Computed values

Compound  Space group  Case  Theory  Remark  Result
hexagonal TaSi2  P6_222, hexagonal  oxygen interstitial defect (O_i), most favorable site, O 2-fold coordinated to Si, μ_O referenced to H2O consumed and H2 formed  r2SCAN  not checked against measurements  heat of solution without zero-point correction 2.41 eV; zero-point-corrected energy of solution ΔE_sol 2.19 eV
Ru2Al3  I4/mmm  C trapped at a vacancy of Ru, C next to 4 Ru and 1 Al, one Al atom moved from its own site to a site of Ru, including the vacancy's formation, C taken from CH4 with release of H2, removed Ru referred to the pure element  r2SCAN+rVV10 on rescaled r2SCAN geometries  not checked against measurements  heat of solution without zero-point correction 5.07 eV; energy of dissolution (r2SCAN ZPVE included) 4.50 eV
Ni3Si  Pm-3m  Ta on Si's site, rich limits set by the pure elements or spontaneous vacancies, ignoring other compounds  RPBE on r2SCAN geometries  not checked against measurements  solution energy of Ta under Ni-rich conditions, relative to bulk Ta -1.11 eV; solution energy of Ta under Si-rich conditions, relative to bulk Ta 0.60 eV
amorphous HfSiO4 with one added Ag atom  -  total cell charge 0, mean over cells of the lowest-energy site  DD-PBE0 on r2SCAN geometries  not checked against measurements; a learned potential made the glass; an electronic state is unsure  insertion energy relative to an isolated Ag atom -0.20 eV
Hf  P63/mmc  F trapped at a vacancy, F next to 3 Hf, including the vacancy's formation, F taken from HF with release of H2  PBEsol on rescaled r2SCAN geometries  not checked against measurements  heat of solution without zero-point correction 1.01 eV; energy of dissolution (r2SCAN ZPVE included) 0.94 eV
hexagonal WC  P-6m2, hexagonal  vanadium dopant on a tungsten site, chemical potentials bounded by the elemental phases or spontaneous vacancy formation, competing compounds not considered  RPBE on r2SCAN geometries  not checked against measurements  solution energy of V under W-rich conditions, relative to bulk V 0.10 eV; solution energy of V under C-rich conditions, relative to bulk V -0.31 eV
non-crystalline Al3O3N  -  one triplet O2 molecule, lowest-energy solute site in one amorphous cell, centred 2.13 Å from the nearest atom of the solute-free host, minimum solute–host separation r(O–Al) = 2.28 Å  r2SCAN+rVV10  not checked against measurements; a learned potential made the glass; bonds of the glass change; the search can miss sites where the gas takes an electron or reacts; the gas is partly an ion, which semilocal DFT favours  solution energy E_sol (gas-phase reference, negative = bound) 1.29 eV; change in zero-point energy on dissolution 0.06 eV
WN  Pm-3m  interstitial La  r2SCAN  not checked against measurements; a lower resting form isn't counted  E_sol(La) vs. bulk La 3.71 eV
MoSi2  I4/mmm  interstitial O, most stable site, O next to 2 Si and 2 Mo, O taken from H2O with release of H2  PBEsol on rescaled r2SCAN geometries  not checked against measurements  heat of solution without zero-point correction 3.56 eV; energy of dissolution (r2SCAN ZPVE included) 3.36 eV
amorphous La2O3 with one added Ru atom  -  charge state q = +2, electron chemical potential at midgap, average over the cells' most stable sites  r2SCAN+rVV10 on r2SCAN geometries  not checked against measurements; a learned potential made the glass; the glass settled further in some cells  solution energy with bulk ruthenium as the reference state 0.73 eV
non-crystalline GeSe2  -  one CH4 molecule, lowest-energy solute site in one amorphous cell, centred 3.27 Å from the nearest atom of the solute-free host, minimum solute–host separation r(H–Se) = 2.88 Å  PBE0-D3(BJ) on r2SCAN+rVV10 geometries  not checked against measurements; a learned potential made the glass  solution energy E_sol (gas-phase reference, negative = bound) -0.30 eV
orthorhombic IrSi  Pnma, orthorhombic  molybdenum dopant on an iridium site (Mo_Ir), chemical potentials bounded by the elemental phases or spontaneous vacancy formation, competing compounds not considered  PBEsol on r2SCAN geometries  not checked against measurements  solution energy of Mo under Ir-rich conditions, relative to bulk Mo 1.37 eV; solution energy of Mo under Si-rich conditions, relative to bulk Mo -0.08 eV
orthorhombic ZrSi2  Cmcm, orthorhombic  niobium dopant on a zirconium site (Nb_Zr)  RPBE on r2SCAN geometries  not checked against measurements  dissolution energy of Nb with elemental bulk Nb and Zr as reference states 0.93 eV
cubic RuSi  Pm-3m, cubic  osmium interstitial defect (Os_i)  PBEsol on r2SCAN geometries  not checked against measurements; it pushes an atom of Ru off its site  E_sol(Os) vs. bulk Os 7.91 eV
orthorhombic TiSi  Pnma, orthorhombic  rhodium dopant on a silicon site (Rh_Si)  optB86b-vdW on r2SCAN geometries  not checked against measurements  dissolution energy of Rh with elemental bulk Rh and Si as reference states 0.99 eV
hexagonal Ti2AlN  P6_3/mmc, hexagonal  oxygen interstitial defect (O_i), most favorable position, O surrounded by 3 Al and 2 Ti atoms, with respect to O in gaseous O2  RPBE on rescaled r2SCAN geometries  not checked against measurements  heat of solution without zero-point correction -3.03 eV; energy of dissolution (r2SCAN ZPVE included) -2.99 eV
NiSi  Pnma  C trapped at a vacancy of Ni, C next to 4 Si and 1 Ni, including the vacancy's formation, C taken from CH4 with release of H2, removed Ni referred to the pure element  RPBE on rescaled r2SCAN geometries  not checked against measurements  heat of solution without zero-point correction 4.68 eV; energy of dissolution (r2SCAN ZPVE included) 4.15 eV
orthorhombic Ni2Si  Pnma, orthorhombic  tin dopant on a nickel site (Sn_Ni), most favorable crystallographically distinct site  RPBE on r2SCAN geometries  not checked against measurements  dissolution energy of Sn with elemental bulk Sn and Ni as reference states 3.35 eV
additional germanium atom in an amorphous SiBCN matrix containing 8% hydrogen  -  charge state q = +4, electron chemical potential at midgap, average over the cells' most stable sites  r2SCAN+rVV10 on r2SCAN geometries  not checked against measurements; the glass is a bond-switching model; the guest binds to a flaw of the glass in some cells; charge or spin leaves the guest in some cells; the glass settled further in some cells  solution energy with bulk germanium as the reference state 5.06 eV; insertion energy relative to an isolated Ge atom 1.00 eV
Ti2CN  I41/amd  Li on Ti's site, an ordered alloy  PBEsol on r2SCAN geometries  not checked against measurements  dissolution energy of Li with elemental bulk Li and Ti as reference states 3.36 eV
cubic HfC  Fm-3m, cubic  rhodium dopant on a hafnium site (Rh_Hf), chemical potentials bounded by the elemental phases or spontaneous vacancy formation, competing compounds not considered  r2SCAN  not checked against measurements  solution energy of Rh under Hf-rich conditions, relative to bulk Rh 3.75 eV; solution energy of Rh under C-rich conditions, relative to bulk Rh 2.30 eV
an extra Ir atom in amorphous Y2O3  -  charge +3, Fermi level at mid-gap, mean over cells' lowest sites  DD-PBE0 on r2SCAN geometries  not checked against measurements; a learned potential made the glass; the glass settled further in some cells  insertion energy relative to an isolated Ir atom -4.35 eV
cubic CoAl  Pm-3m, cubic  bromine trapped by the cobalt vacancy, Br coordinated by 8 Al and 6 Co, vacancy formation energy included, Br from HBr releasing H2, removed Co referenced to elemental Co  r2SCAN  not checked against measurements; run without spin, though r2SCAN would give the crystal moments  heat of solution without zero-point correction 6.70 eV; zero-point-corrected energy of solution ΔE_sol 6.70 eV
amorphous ZrSiO4 with one added Rh atom  -  charge state q = +2, electron chemical potential at midgap, average over the cells' most stable sites  r2SCAN  not checked against measurements; a learned potential made the glass  solution energy with bulk rhodium as the reference state 2.26 eV; insertion energy relative to an isolated Rh atom -3.15 eV
hexagonal Ti3SiC2  P6_3/mmc, hexagonal  molybdenum dopant on a titanium site (Mo_Ti), most favorable crystallographically distinct site  RPBE on r2SCAN geometries  not checked against measurements  dissolution energy of Mo with elemental bulk Mo and Ti as reference states 1.04 eV
amorphous Ta40W35Si25 with one added Bi atom  -  relaxed from the largest voids, site-averaged  PBEsol on r2SCAN geometries  not checked against measurements; a learned potential made the glass; the glass settled further at some sites  solution energy with bulk bismuth as the reference state 3.08 eV
hexagonal Ta2AlC  P6_3/mmc, hexagonal  platinum dopant on a carbon site (Pt_C)  r2SCAN  not checked against measurements  heat of solution of platinum (references: bulk Pt, diamond-phase carbon) 7.00 eV
cubic OsAl  Pm-3m, cubic  yttrium dopant on an aluminum site (Y_Al)  RPBE on r2SCAN geometries  not checked against measurements  dissolution energy of Y with elemental bulk Y and Al as reference states 1.98 eV
cubic HfN  Fm-3m, cubic  antimony dopant on a nitrogen site (Sb_N), chemical potentials bounded by the elemental phases or spontaneous vacancy formation, competing compounds not considered  optB86b-vdW on r2SCAN geometries  not checked against measurements  solution energy of Sb under Hf-rich conditions, relative to bulk Sb 6.73 eV; solution energy of Sb under N-rich conditions, relative to bulk Sb 8.39 eV
MoC  P-6m2  Ir on Mo's site, rich limits set by the pure elements or spontaneous vacancies, ignoring other compounds  r2SCAN  not checked against measurements  solution energy of Ir under Mo-rich conditions, relative to bulk Ir 1.54 eV; solution energy of Ir under C-rich conditions, relative to bulk Ir 1.11 eV
one excess Ta atom in hydrogenated a-SiN at 20 at.% H  -  total cell charge 0, mean over cells of the lowest-energy site  PBEsol on r2SCAN geometries  not checked against measurements; the glass is a bond-switching model; the glass settled further in some cells  solution energy with bulk tantalum as the reference state 1.94 eV; insertion energy relative to an isolated Ta atom -7.00 eV
cubic Mo3Al  Pm-3n, cubic  phosphorus trapped by the molybdenum vacancy, P coordination: 11 Mo + 1 Al, one Al shifted from Al site to Mo site, includes vacancy creation, P source: PH3 (H2 evolved), reference for removed Mo: pure element  r2SCAN+rVV10 on rescaled r2SCAN geometries  not checked against measurements  heat of solution without zero-point correction 0.67 eV; energy of dissolution (r2SCAN ZPVE included) 0.47 eV